First-principles data

With HSE06-D3(BJ)//r²SCAN+rVV10, we obtain for the reaction N-H* + MoO2Cl2 → N-MoO2Cl* + HCl at a full inhibitor layer of aniline (bound by aniline + NH2* → C6H6N* + NH3; 3.8 per nm²), less one molecule per cell, on amine-functionalized monoclinic HfO₂(001) bearing 3.8 bridging NH₂ and 3.8 bridging OH groups per square nanometer (1.06 nm² periodic slab model) (remark: not checked against measurements; the slab has a lower form) an E(adsorbed products) − E(separated reactants) of -1.18 eV and a reaction energy including product desorption, relative to the separated reactants of -0.55 eV.